Calculated properties

Calculations on the reaction O-Si(nPr)Cl2* + H2O → O-SiCl2(OH)* + C3H8 (co-reactant's ligand exchange; following O-H* + Si(nPr)Cl3 → O-Si(nPr)Cl2* + HCl; the grafted Si is bonded to one O of the surface) on silanol-terminated SiO2(101) in the α-cristobalite structure, αOH = 4.9 OH/nm² (single silanols only) (1.63 nm² surface cell) with transition-state theory on ωB97M-V//r²SCAN+rVV10 (remark: r2SCAN+rVV10 missed its lab check on barriers; a higher saddle may lie on the way) yield a log10 of the rate constant in s⁻¹ from the adsorbed state at 300 °C of -8.3 and a log10 of the rate constant in s⁻¹ from the adsorbed state at 400 °C of -5.4.
With r²SCAN+rVV10, we obtain for the reaction Al* + F* + H(Me2amd)(g) → Al(Me2amd)* + HF(g) (Me2amd = N,N'-dimethylacetamidinate) at a top Al atom (originally bonded to 4 F and 2 O) on amorphous AlOF (reconstructed surface, 1.39 nm² cell) (remark: not checked against measurements; one site of one small amorphous model) a reaction energy of the ligand uptake step of -0.38 eV.
Calculations on non-polar orthorhombic (Pbcn) HfO2 with La on 6.25% of the cation sites and compensating vacancies on 1.56% of the O sites, with the dopants filling adjacent cation planes in turn, normal to the polar phase's c axis (Hf30La2O63 cell at its equilibrium lattice parameters) with r²SCAN+rVV10 yield a crystal volume per cation-sublattice site of 36.65 Å^3.
Calculations on the V_O+H complex in a-GaZnO with Ga:Zn = 5:1 (q = 0, H–Ga = 1.66 and 1.78 Å, nearest O at 2.56 Å from H) with r2SCAN meta-GGA (remark: a learned potential made the glass) yield a H Bader charge of -0.47 e.
Calculations on the gas-phase reaction RhCp(CO)2 + NH3 → Rh(NH2)(CO)2 + CpH with ωB97M-V//PBE0-D3(BJ) (remark: not checked against measurements) yield a reaction enthalpy at 298 K of 188.1 kJ/mol, a reaction Gibbs energy, ΔrG, at T = 298 K and p = 1 bar of 179 kJ/mol, a reaction Gibbs energy, ΔrG, at T = 500 K and p = 1 bar of 172 kJ/mol and a reaction Gibbs energy, ΔrG, at T = 700 K and p = 1 bar of 165 kJ/mol.
With ωB97X-D3(BJ), we obtain for gaseous RhCp2⁻ (triplet, anion of: bis(cyclopentadienyl)rhodium) a vibrational zero-point energy of 4.437 eV.
Calculations on O at a vacancy trap on the Sc sublattice of ScAl3 (Pm-3m) (vacancy creation plus O insertion beside 3 Al, H2O dissociating to supply O and give off H2, removed Sc at the pure element's chemical potential) with RPBE on rescaled r²SCAN geometries (remark: not checked against measurements) yield an E_sol (no ZPE) of 1.78 eV and an impurity solution energy after r2SCAN zero-point correction of 1.58 eV.
Calculations on bis(ethylcyclopentadienyl)ruthenium adsorbed on a full inhibitor layer of 1,2-ethanedithiol (bound by ethanedithiol → C2H5S2* + ½ H2; 3.2 per nm²), less one molecule per cell, on clean (0001) surface of ruthenium (1.57 nm² supercell) with transition-state theory on optB88-vdW//r²SCAN+rVV10 (remark: not checked against measurements; with estimated vibrations) yield an Arrhenius activation energy of molecular desorption at 250 °C of 1.30 eV, a log10 of the rate coefficient for molecular desorption in s⁻¹ at 150 °C of 2.7, a log10 of the rate coefficient for molecular desorption in s⁻¹ at 250 °C of 5.7 and a log10 of the rate coefficient for molecular desorption in s⁻¹ at 350 °C of 7.7.
Calculations on interstitial O at the Σ5 (310)[001] symmetric tilt grain boundary in CsCl-type IrAl (one solute atom per 0.85 nm²) with r2SCAN meta-GGA (remark: not checked against measurements) yield a Rice-Wang change in work of separation per solute atom, solute at its most stable site on either fracture surface (negative if embrittling) of -1.23 eV, a Δ(2γ_int), solute at its most stable site on either fracture surface of -0.23 J m-2 and a fracture-surface segregation energy, lowest over the sites of both surfaces, relative to interstitial solute in bulk IrAl (negative = attractive) of -4.45 eV.
Calculations on tetragonal (P42/nmc) ZrO2:In with In at a cation-site fraction of 6.25% and compensating V_O at an O-site fraction of 1.56% (epitaxially strained to the (111) plane of the polar phase at -2% biaxial strain, in its own lowest-energy orientation, single Zr30In2O63 SQS) with DFT-LDA (remark: the same calculation in r2SCAN+rVV10 missed its lab check; linear only in small fields) yield a direction-averaged clamped-strain static permittivity of 38.7, a static ε^S33 in the film frame, fourfold axis at ~55° to the film normal of 49.4, a minimum principal static dielectric constant (clamped, constant strain) of 21.1, an intermediate principal static κ at fixed strain of 35.4 and a highest principal component of the static clamped-strain permittivity of 59.8.
With PBEsol + Landauer transport, we obtain for the Σ93 (825)[11-2] symmetric tilt grain boundary in fcc Rh (remark: the same calculation in r2SCAN missed its lab check) a RA of 0.415 fΩ m², a mean electron reflectivity of 49.0 % and a Landauer–Büttiker conductance per unit area of 1.180 ×10¹⁵ S/m².
With ωB97M-V//ωB97X-D3(BJ), we obtain for gaseous SiCl(NH2) (name: amidochlorosilicon) a contribution of silicon 3s atomic orbitals to the molecular orbital that loses an electron on vertical ionization of 38 %, a contribution of silicon 3p atomic orbitals to the molecular orbital that loses an electron on vertical ionization of 29 %, a contribution of chlorine 3p atomic orbitals to the molecular orbital that loses an electron on vertical ionization of 21 %, a contribution of nitrogen 2p atomic orbitals to the molecular orbital that loses an electron on vertical ionization of 4 % and an rms radius of the hole orbital for vertical ionization of 1.7 Å.
With ωB97X-D3(BJ), we obtain for the Si(CH3)3(OSiH2OSiH2OH)···CH3OH product complex formed from Si(CH3)3(OCH3) and HOSiH2OSiH2OH in the gas phase (singlet; second reactant: a molecular model of a pair of neighbouring silanols; surface modeled: silica) a Si–O distance (bond broken in the reaction) of 3.81 Å, a Mayer bond order (MBO) of the Si–O bond cleaved during the reaction of 0.00, a H–O distance (bond broken in the reaction) of 1.95 Å, a Mayer bond order (MBO) of the H–O bond cleaved during the reaction of 0.05, a r_Si–O (bond formed during the reaction) of 1.68 Å and a Si-O Mayer bond order (bond formed by the reaction) of 0.95.
Calculations on the gas-phase reaction Li(OEt) → LiH + MeCHO with CCSD(T)//PBE0-D3(BJ) (remark: not checked against measurements; the saddle lies below the separated products) yield a single-step enthalpy barrier at 298 K of 139.5 kJ/mol.
With r²SCAN+rVV10, we obtain for an isolated slab with 5 metal-atom layers built from bulk antipolar Pbca ZrO2 in the (211) orientation (lattice allowed to relax in the film plane, areas evaluated as cut, nothing adsorbed, axes of the 10.1 × 5.3 × 5.1 Å cell) (remark: not checked against measurements) a cation layer 1 effective coordination number (layers numbered from the surface, mean of top and bottom) of 5.7, a cation layer 2 effective coordination number (layers numbered from the surface, mean of top and bottom) of 6.8 and a cation layer 3 effective coordination number (layers numbered from the surface, mean of top and bottom) of 6.8.
With ωB97X-D3(BJ), we obtain for gaseous MoCp(allyl)(CO)2 (name: (allyl)dicarbonyl(cyclopentadienyl)molybdenum) a minimum center–ligand bond length r(Mo–C) of 1.948 Å, a longest Mo–C distance from the central atom to a ligand of 2.382 Å, a θ_C-Mo-C of 81 °, a C–Mo–Ct angle (Ct = cyclopentadienyl centroid) of 121 °, a C-Mo-allyl angle of 98 degrees and a Cp-Mo-allyl angle of 128 degrees.